First-principles data

## MgCdCoAs2O8 (P1, triclinic)
GGA-PBEsol results
remark: doubtful
effective mass of electrons: 7.36 m_0

## Ag2ZnSiO4 (I-4)
r²SCAN results
effective mass of electrons: 0.33 m_0

## SnSSe (C2/c, monoclinic), freestanding sheet, 3-layer
HISS results
remark: doubtful
effective mass of electrons: 0.33 m_0

## AsPN2F4 (Cm)
GLLB-SC results
effective mass of electrons: 1.22 m_0

## BaBrI (P-62m, hexagonal)
r²SCAN-L results
effective mass of electrons: 0.61 m_0

## HfSSe (C2/m), sheet, 5 layers
DFT-LDA results
effective mass of electrons: 0.35 m_0

## ordered Ni2Sn0.5Si0.5O4 (F-43m, cubic)
r²SCAN results
effective mass of electrons: 0.35 m_0

## HgSe (Pnma)
HSE06+D3(BJ) results
effective mass of electrons: 0.27 m_0
expt.: HgSe (F-43m): electron mass 0.03 m_e (density-of-states)

## ordered BiSbS0.5Te2.5 (Cm, monoclinic), freestanding sheet, 2-layer
DFT-LDA results
effective mass of electrons: 0.09 m_0

## Ba2CaPbSe4 (P2/m)
GGA-PBEsol results
remark: doubtful
effective mass of electrons: 0.44 m_0

## NbSe2Cl2 (P-1, triclinic), freestanding sheet, 2-layer
rVV10 results
effective mass of electrons: 5.20 m_0

## WMo2S3Te3 (Cm, monoclinic)
optPBE-vdW results
remark: doubtful
effective mass of electrons: 0.56 m_0